Computed values

Q: What does mBEEF give for a SnPb4S5(110) slab (space group C2/m, #12) (7.8 Å film)?
A: The ionization energy is 5.13 eV.

Q: What does PET-OMat-S+D3(BJ) (machine-learned potential) give for Sn3Zr2Se10 (space group C2/m, #12) (remark: without LO-TO splitting)?
A: The top optical phonon is 248 cm-1.

Q: What does hybrid DFT (HSE06) give for a Rh2Mo(001) slab (space group Pnma, #62) (8.2 Å film)?
A: The calculated band gap is 0.00 eV.
In experiments on bulk Rh2Mo (ε, hexagonal, P63/mmc), the band gap is 0 eV (a metal, no gap).

Q: What does DFT (PBEsol) give for neutral Ni(Cu) (site 2 of 2) in Al2Cu2NiIrTi2 (space group P-4m2, #115) (32-atom cell)?
A: The density of states within about 0.4 eV of the Fermi level is 0.591 states/eV per atom.

Task: estimate the hybrid DFT (HSE06) result for the (101) surface of Sc3Ru2Al (space group P4/mmm) (6.1 Å film).
Answer: calculated band gap 0.00 eV

Q: What does SCAN+rVV10 give for neutral H(i) in Sn4GaMg3 (space group Pmmm, #47) (32-atom cell)?
A: The density of states within about 0.4 eV of the Fermi level is 0.395 states/eV per atom.

Task: estimate the DFT (PBEsol) result for neutral Mg(Pd) in Pd2Mg4Sr (space group P42/mnm, #136) (28-atom cell).
Answer: density of states within about 0.4 eV of the Fermi level 0.433 states/eV per atom

Task: estimate the optPBE-vdW result for RhRuZr2 (space group Amm2, #38).
Answer: energy of formation -0.71 eV/atom

Task: estimate the TASK result for Cd2MgSSe2 (space group Immm, #71).
Answer: calculated band gap 1.39 eV

Q: What does DFT (r2SCAN) give for NiFe4Mn (space group Amm2, #38) (remark: doubtful; without LO-TO splitting)?
A: The top optical phonon is 335 cm-1.

Q: What does HISS give for a PdRhScMg(110) slab (space group F-43m, #216) (6.7 Å film)?
A: The calculated band gap is 0.00 eV.

Task: estimate the MS2 result for BaSr2TiAl2O9 (space group P-3m1) (remark: doubtful: it includes the strain energy of another functional's geometry).
Answer: energy of mixing from Sr3TiAl2O9 and Ba3TiAl2O9 in the P-3m1 structure 7.231 meV/atom

Task: estimate the DFT (PBEsol) result for a slab model of the (010) surface of Sn2Ir2Ba (about 12 Å thick (on the ordered crystal's own axes), with Pb for the outermost Sn).
Answer: work function 3.77 eV

Task: estimate the hybrid DFT (HSE06) result for Pt(Ni) in NiCoHfSi3 (space group R3m, #160) (1 in 4) (remark: doubtful: the average over energy may be far from the value at the Fermi level itself, and can even change the other way).
Answer: density of states within about 0.4 eV of the Fermi level 0.206 states/eV per atom

Task: estimate the DFT (PBEsol) result for Mn5Nb4Ta (space group P4/mmm, #123).
Answer: lowest optical phonon at the zone centre (negative if imaginary) 53.91 cm⁻¹

Q: What does BEEF-vdW give for TaCo2B4 (space group Immm)?
A: The density of states within about 0.2 eV of the Fermi level is 0.288 states/eV per atom.